PBE predicts that AsBaLi (space group P-6m2) (+2.4% biaxial (0001) strain at constant perpendicular cell length) has an E_strained − E_unstrained of 8.467 meV atom⁻¹ and an average in-plane normal stress (+ tensile, − compressive) of 2.009 GPa.

PBEsol gives CuInP4Sn2 (space group I-4) (under uniaxial strain of -1.2% in the [001] direction) an E_strained − E_unstrained of 0.706 meV atom⁻¹ and a longitudinal stress in uniaxial tension (+) or compression (−) of -0.774 GPa.